First-principles data

With DFT (r2SCAN), we obtain for a K substitutional on Ba in cubic barium fluoride [Fm-3m] (1-in-8 replacement) a unit-cell parameter a of 6.188 angstrom, an avg. dopant–NN distance (8 neighbors) of 2.754 angstrom and a relative change in mean atomic volume of 0.033 %.
Calculations on an Al substitutional on Mg in C15b Cu₄MgSn (1-in-4 replacement) with DFT (r2SCAN) yield a unit-cell parameter a of 6.973 angstrom, an avg. dopant–NN distance (16 neighbors) of 2.910 angstrom and a relative change in mean atomic volume of -0.716 %.
Calculations on W2Mo2S5Se3 [Cm] with r²SCAN+D3(BJ) yield a unit-cell parameter a of 12.74 angstrom, a lattice parameter b of 3.221 angstrom, a unit-cell parameter c of 11.15 angstrom, a D_calc of 7.013 g/cc, a mean nearest-neighbour distance of 2.430 angstrom and a β angle of the conventional unit cell of 98.30 degrees.
Calculations on an As substitutional on Se in S₅SeSn₂Zr [P3m1] (1-in-4 replacement) with r²SCAN+D3(BJ) yield a unit-cell parameter a of 3.679 angstrom, a unit-cell parameter c of 18.01 angstrom, an avg. dopant–NN distance (3 neighbors) of 2.711 angstrom and a relative change in mean atomic volume of -0.033 %.
Calculations on BRe₂ [I4/mcm] with DFT-LDA yield a unit-cell parameter a of 5.457 angstrom, a unit-cell parameter c of 4.531 angstrom, a D_calc of 18.86 g/cc, a mean nearest-neighbour distance of 2.310 angstrom and a min. internuclear distance of 2.266 angstrom.
With PBE+D3(BJ), we obtain for rhombohedral phosphorus a unit-cell parameter a of 3.426 angstrom, a unit-cell parameter c of 8.804 angstrom, a D_calc of 3.448 g/cc, a mean nearest-neighbour distance of 2.295 angstrom and an average distance between P and its 3 nearest neighbours of 2.295 angstrom. When P (P4 molecular solid) is measured, the density is 1.82 g/cm³ (298 K).
Calculations on P substituting for C (next to 4 Mo and 2 W) in WMoC2 [Pmm2] (25% P) with DFT (PBEsol) yield a unit-cell parameter a of 2.913 angstrom, a lattice parameter b of 2.971 angstrom, a unit-cell parameter c of 5.202 angstrom, an avg. dopant–NN distance (6 neighbors) of 2.310 angstrom and a relative change in mean atomic volume of 10.15 %.
Calculations on a Ge substitutional on Al in AlGa₂O₆Sc [R3] (1-in-4 replacement) with DFT (PBEsol) yield a unit-cell parameter a of 5.047 angstrom, a unit-cell parameter c of 13.64 angstrom, an avg. dopant–NN distance (6 neighbors) of 2.015 angstrom and a relative change in mean atomic volume of 2.150 %.
With DFT (r2SCAN), we obtain for a Zn substitutional on Ga in Al₂GaN₄Sc [Pm] (1-in-4 replacement) a unit-cell parameter a of 5.188 angstrom, a lattice parameter b of 3.234 angstrom, a unit-cell parameter c of 5.547 angstrom, an avg. dopant–NN distance (4 neighbors) of 1.996 angstrom and a relative change in mean atomic volume of 0.262 %.
Calculations on a Ga substitutional on Ti in hafnium titanate [I-4m2] (doped at 1 in 5, biaxially strained by -1.6% in the (001) plane) with DFT (PBEsol) yield a unit-cell parameter a of 3.823 angstrom, a unit-cell parameter c of 10.24 angstrom, an avg. dopant–NN distance (6 neighbors) of 1.978 angstrom and a relative change in mean atomic volume of 0.080 %.
Calculations on Si₆Ta₂Ti [C222] with DFT (PBEsol) yield a unit-cell parameter a of 4.734 angstrom, a lattice parameter b of 8.228 angstrom, a unit-cell parameter c of 6.561 angstrom, a D_calc of 7.516 g/cc, a mean nearest-neighbour distance of 2.557 angstrom and a min. internuclear distance of 2.540 angstrom.
Calculations on F₂SeZr [P4/mmm] with DFT (PBE) yield a unit-cell parameter a of 4.206 angstrom and a unit-cell parameter c of 5.144 angstrom.
Calculations on 2H-silicon carbide [P6₃mc] with DFT (PBE) yield a unit-cell parameter a of 3.097 angstrom and a unit-cell parameter c of 5.083 angstrom. Measurements on it find a = 3.082, c = 5.039 Å (α, hexagonal).
Calculations on CoNiSi₂ [P2₁] with DFT (PBE) yield a unit-cell parameter a of 4.459 angstrom, a lattice parameter b of 4.466 angstrom, a unit-cell parameter c of 4.468 angstrom, a D_calc of 6.487 g/cc, a mean nearest-neighbour distance of 2.338 angstrom and a β angle of the conventional unit cell of 90.29 degrees.
Calculations on an O substitutional on C (4-fold site) in Al₆C₃N₂ [R-3m] (x_O = 11.1%) with DFT (PBE) yield a unit-cell parameter a of 3.261 angstrom, a unit-cell parameter c of 40.31 angstrom, an avg. dopant–NN distance (4 neighbors) of 1.953 angstrom and a relative change in mean atomic volume of -1.392 %.
With DFT (PBEsol), we obtain for Si₂Sn [I4/mmm] a unit-cell parameter a of 3.335 angstrom, a unit-cell parameter c of 10.18 angstrom, a D_calc of 5.128 g/cc, a mean nearest-neighbour distance of 2.667 angstrom and a min. internuclear distance of 2.512 angstrom.